DFT results

- 4H-SiC(0001) with 1 ML of H atop the surface Si atoms, band of the Si-H stretch of SiH bonded to three C (4 modes per cell) at the reacting site before the step Si-H* + SiMe3(NMe2) → Si-SiMe3* + HNMe2, in-plane cell area of 1.0 nm²: r²SCAN+rVV10 mean length of the stretching bonds 1.490 Å, Cartesian force constant between the bond's two atoms (along the bond) 15.8 eV/Å²
- otherwise H-passivated (110) surface of Si, band of the Si-Si stretch of SiH3 bonded to Si (mixed with the Ge-Si stretch of SiH2 bonded to Ge and Si; one mode per cell) at the reacting site after the step Si2H6(g) → Si2H5* + H* (at two bonded surface atoms (bare Ge and bare Ge)), in-plane cell area of 1.3 nm²: rev-vdW-DF2 (remark: the product may have lower forms) mean length of the stretching bonds 2.350 Å
- bare Ru(0001), band of the symmetric Ru-O stretch of OH bonded to three Ru (mixed with the skeletal bend at Ru bonded to O and 9 Ru; one mode per cell) at the reacting site after the step H2O → OH* + H* (H2O dissociates at a bond to H), 1.0 nm² cell: rev-vdW-DF2 (remark: the product may have lower forms) mean length of the stretching bonds 2.177 Å
- α-cristobalite SiO2(101) surface with 4.9 single silanol groups per nm², band of the Si-O stretch of OH bonded to Si (mixed with the motion of the slab's own bonds; one mode per cell) at the reacting site after the step O-H* + RuCp2 → O-Ru(C5H5)* + CpH, in-plane cell area of 1.6 nm²: DFT-PBEsol (remark: the product may have lower forms) mean length of the stretching bonds 1.638 Å
- NH2/NH-terminated β-Si3N4(0001) (6.0 NH2 nm⁻², 6.0 NH nm⁻²), band of the N-H stretch of weakly hydrogen-bonded NH2 bonded to Si (one mode per cell) at the reacting site after the step N-HfCl3* + NH3 → N-HfCl2(NH2)* + HCl (earlier: HfCl4 binds at N-H and loses Cl as HCl), in-plane cell area of 1.5 nm²: rev-vdW-DF2 (remark: the product may have lower forms) mean length of the stretching bonds 1.031 Å
- hydroxylated (0001) surface of α-Al2O3 at a bridging OH coverage of 15.3 nm⁻², band of the Al-O stretch of OH bonded to two Al (mixed with the motion of the slab's own bonds; one mode per cell) at the reacting site before the step O-HfCl3* + H2O → O-HfCl2(OH)* + HCl (earlier: HfCl4 binds at O-H and loses Cl as HCl), in-plane cell area of 1.4 nm²: r²SCAN+rVV10 mean length of the stretching bonds 1.801 Å, Cartesian force constant between the bond's two atoms (along the bond) 11.8 eV/Å²
- hydroxylated (001) surface of monoclinic HfO2 with 7.6 bridging OH groups per nm², band of the O-H stretch of OH bonded to two Hf (one mode per cell) at the reacting site before the step O-H* + SiMe3(NMe2) → O-SiMe3* + HNMe2, in-plane cell area of 1.1 nm²: DFT-PBEsol mean length of the stretching bonds 0.971 Å
- AlN(10-10) with 1 ML NH2 atop surface Al and 1 ML H atop surface N (one per site), band of the C-H stretch of CH3 bonded to N (the 3rd highest in wavenumber of 3 such; 2 modes per cell) at the reacting site after the step N-H* + Hf(NEtMe)4 → N-Hf(NEtMe)3* + HNEtMe, in-plane cell area of 0.9 nm²: r²SCAN+rVV10 (remark: the product may have lower forms) mean length of the stretching bonds 1.108 Å
- Si0.5Ge0.5(001)-2×1:H (termination intact outside the reaction site), band of the symmetric Si-H stretch of SiH3 bonded to Si (2 modes per cell) at the reacting site after the step Si2H6(g) → SiH3* + SiH3* (at the two atoms of one dimer (bare Si and bare Si)), in-plane cell area of 2.5 nm²: DFT-PBEsol (remark: the product may have lower forms) mean length of the stretching bonds 1.501 Å
- bare Cu(111) surface, band of the Cu-S stretch of S bonded to C and two Cu (mixed with the skeletal bend at S bonded to C and two Cu; skeletal bend at CH2 bonded to C and S; one mode per cell) at the reacting site after the step EtSH → SEt* + H* (EtSH dissociates at a bond to H), in-plane cell area of 0.9 nm²: r²SCAN+rVV10 (remark: the product may have lower forms) mean length of the stretching bonds 2.242 Å, Cartesian force constant between the bond's two atoms (along the bond) 5.3 eV/Å², share of the named motion in the band 28 %
- hydroxylated MgO(111), with 13.1 bridging OH per nm², band of the O-H stretch of weakly hydrogen-bonded OH bonded to three Mg (one mode per cell) at the reacting site after the step O-H* + MoO2Cl2 → O-MoO2Cl* + HCl, 0.9 nm² cell: DFT-PBEsol (remark: the product may have lower forms) mean length of the stretching bonds 0.974 Å